Within rev-vdW-DF2, Sc2Ge2Te5 (space group P-3m1) is found to have a hole conductivity effective mass (directional harmonic mean) of 0.676 m_e.
LiCuH2 (space group I-42d, tetragonal) was studied in optB88-vdW (remark: doubtful), where its hole conductivity effective mass (directional harmonic mean) equals 0.896 m_e.
Within PBE, In2GeSnO7 (space group Cm, monoclinic) (remark: doubtful) is found to have a hole conductivity effective mass (directional harmonic mean) of 4.410 m_e.
PbZrO3 (space group Pm-3m, cubic) (in the PbTiO3 lattice) was studied in r2SCAN, where its hole conductivity effective mass (directional harmonic mean) equals 0.406 m_e.
Within PBE, ordered Rb0.5Li0.5SnCl3 (space group P4/mmm, tetragonal) (external pressure of 3 GPa) is found to have a hole conductivity effective mass (directional harmonic mean) of 0.059 m_e.
ordered PbZr0.5Ti0.5O3 (space group P4/mmm, tetragonal) was studied in PBE+rVV10L+U, where its hole conductivity effective mass (directional harmonic mean) equals 0.457 m_e.
beta-Si3N4 (space group P63/m) (-1% biaxial strain in the (0001) plane) was studied in GFN1-xTB (tight binding), where its hole conductivity effective mass (directional harmonic mean) equals 1.655 m_e, its energy relative to the unstrained structure equals 2.914 meV atom⁻¹ and its avg. in-plane stress (+ = tension) equals -4.162 GPa.
Within GLLB-SC, GeSiO4 (space group C2) (+2.4% biaxial strain in the (001) plane, other dimensions held) (remark: doubtful) is found to have a hole conductivity effective mass (directional harmonic mean) of 4.618 m_e.